Simulation summary

GGA-PBEsol run on CaF2, (010) film, about 7 Å thick, with Cl for the outermost F finished: calculated E_gap = 6.0 eV